{"formula": "In2Ga2BAs5", "sg": "Cm", "case": "(010) surface, 4.0 Å film", "xc": "HSE", "calculated E_g^dir [eV]": 2.123}
{"formula": "KBr3 (potassium tribromide)", "sg": "P-1", "case": "(001) surface, 21.0 Å thick layer", "xc": "HSE", "VBM depth below vacuum [eV]": 6.88}
{"formula": "CoIr", "sg": "I41/amd", "case": "(001) surface, 3.7 Å thick layer", "xc": "HSE", "remark": "doubtful", "magnetic moment per atom [μB/atom]": 1.79}
{"formula": "GeLa4P2", "sg": "Cmcm", "xc": "HSEsol", "calculated bandgap [eV]": 0.00}
{"formula": "S3Sb4Se3", "sg": "P21/m", "case": "neutral Sb-site vacancy (V_Sb) (next to 5 S and 1 Se), 40-atom cell, μ_i = μ_i(pure element)", "xc": "r2SCAN+D3(BJ)", "E_f [eV]": 2.93}
{"formula": "Ag9Cu", "sg": "P4/mmm", "case": "(110) surface, 4.1 Å thick layer", "xc": "GGA-PBEsol", "γ_surf [J/m^2]": 1.17}
{"formula": "B2Co5Ti3", "sg": "P4/mbm", "case": "neutral B-site vacancy (V_B), cell size N_atoms = 40", "xc": "GGA-PBEsol", "density of states within about 0.4 eV of the Fermi energy [states/eV per atom]": 0.608}
{"formula": "Ir8Co", "sg": "I4/mmm", "case": "(100) surface, 8.0 Å film", "xc": "r2SCAN+rVV10", "WF [eV]": 4.98}
{"formula": "Fe3Ni2Pt", "case": "(110) slab, film thickness ~7 Å, plane indexed on the ordered lattice, Ru replacing the outermost Fe atoms", "xc": "HSE", "calculated bandgap [eV]": 0.00}
{"formula": "Ba3O9ScTi2", "sg": "P-3m1", "case": "neutral Ti-site vacancy (V_Ti), cell size N_atoms = 30", "xc": "GGA-PBEsol", "density of states within about 0.4 eV of the Fermi energy [states/eV per atom]": 0.272, "spin polarization ratio near the Fermi energy [%]": -42.35, "total magnetic moment per cell [Bohr magnetons]": 5.976, "highest spin moment of any atom [Bohr magnetons]": 0.899}
{"formula": "AlBa2PPt6", "sg": "R-3m", "case": "(11-20) surface, 13.1 Å thick layer", "xc": "WC", "remark": "doubtful: it includes the strain energy of another functional's geometry", "γ_surf [J/m^2]": 1.24}
{"formula": "Ag2Ca4Ga", "sg": "R-3m", "xc": "r2SCAN+D3(BJ)", "ΔE_f [eV/atom]": -0.29}